Computed values

| crystal | symmetry | method | result |
|---|---|---|---|
| monoclinic ordered RbNa₀.₅Li₀.₅ZnO₂ | Cm | DFT-r2SCAN | density 4.354 g/cm³; mean distance to the nearest neighbour 2.157 Å; lattice constant a 12.06 Å; lattice constant b 3.438 Å; lattice constant c 8.642 Å; β of the conventional cell 122.6 ° |
| LaTeF | P-6m2 | DFT-r2SCAN | density 6.499 g/cm³; mean distance to the nearest neighbour 2.779 Å; lattice constant a 4.303 Å; lattice constant c 4.549 Å; mean distance from the Te site to its 12 nearest neighbours 3.368 Å |
| GaNbO4 | I-4 | DFT-PBEsol | density 2.514 g/cm³; mean distance to the nearest neighbour 1.822 Å; lattice constant a 5.959 Å; lattice constant c 8.430 Å; mean distance from the Nb site to its 4 nearest neighbours 1.832 Å |
| Ba2LaLuPd4P4 | C2/m | DFT-r2SCAN | density 7.188 g/cm³; mean distance to the nearest neighbour 2.667 Å; lattice constant a 18.62 Å; lattice constant b 4.195 Å; lattice constant c 7.318 Å; β of the conventional cell 113.1 ° |